Simulation summary

PET-OMAD-S (machine-learned potential) run on Pt₂Si (Fm3̄m, no. 225) finished: E_f = -0.7 eV per atom [measured: Pt2Si (I4/mmm): formation enthalpy = -213.4 kJ/mol]
r2SCAN+D3(BJ)-ATM run on BiNbO₄ (C2/c, no. 15) (remark: doubtful: it includes the strain energy of another functional's geometry) finished: E_f = -2.3 eV per atom
r2SCAN+rVV10 run on ordered Ba₀.₂₅Ca₀.₇₅O (Cmmm, no. 65) (remark: doubtful: it includes the strain energy of another functional's geometry) finished: E_f = -3.1 eV per atom
optB88-vdW run on CoLa₂NiO₆ (R3̄, no. 148) (remark: doubtful: it includes the strain energy of another functional's geometry) finished: E_f = -2.5 eV per atom
r²SCAN run on Ba2TaNbO7 (Cm) finished: E_f = -3.1 eV per atom
SCAN run on BeHg₂STe₂ (P6₃mc, no. 186) (remark: doubtful: it includes the strain energy of another functional's geometry) finished: E_f = -0.3 eV per atom
r²SCAN run on FeMnNbSn (F4̄3m, no. 216) finished: E_f = 0.1 eV per atom
RPA@r2SCAN run on HKSn (P2₁/m, no. 11) finished: E_f = -0.2 eV per atom
PBEsol run on Co₃Ga₂Ge₂ (Immm, no. 71) finished: E_f = -0.3 eV per atom
r²SCAN run on CdKLiTe₂ (P3m1, no. 156) finished: E_f = -1.0 eV per atom
HSE06 run on Cd₂MgSn (P4/mmm, no. 123) finished: E_f = 0.0 eV per atom
SOGGA run on O₆SnSr₂Ti (I4/m, no. 87) finished: E_f = -2.8 eV per atom
r2SCAN+rVV10 run on Mg2Y3Li (P4/mmm) (remark: doubtful: it includes the strain energy of another functional's geometry) finished: E_f = 0.0 eV per atom
HSE06 run on EuInZn₃ (I4mm, no. 107) finished: E_f = -0.3 eV per atom
r²SCAN run on Pt₅SeZn (P4/mmm, no. 123) finished: E_f = -0.2 eV per atom
PBEsol run on ordered Sc₂Hf₀.₅Zr₀.₅N₂ (C2/m, no. 12) finished: E_f = -1.7 eV per atom
WC run on Be₃S₄Te₂Zn₃ (P3m1, no. 156) (remark: doubtful: it includes the strain energy of another functional's geometry) finished: E_f = -0.7 eV per atom
PET-MAD-S 1.6+D3(BJ) (machine-learned potential) run on AlF₅Na₂ (P4/mmm, no. 123) finished: E_f = -3.4 eV per atom
rev-vdW-DF2 run on ordered Ba₀.₇₅Sr₀.₂₅IBr (Pm, no. 6) (remark: doubtful: it includes the strain energy of another functional's geometry) finished: E_f = -2.3 eV per atom
r²SCAN run on Ba₂O₆PtTi (Fm3̄m, no. 225) finished: E_f = -2.6 eV per atom
PET-MAD-S 1.6 (machine-learned potential) run on Ag₂Ba₂MgSr (I4/mmm, no. 139) finished: E_f = -0.2 eV per atom
r²SCAN run on Hg₄Mg₂Se₅Te (Cm, no. 8) finished: E_f = -0.6 eV per atom
PBEsol run on IrWO5 (I4mm) finished: E_f = -1.2 eV per atom
GAM run on La₂P (Pnnm, no. 58) finished: E_f = -0.6 eV per atom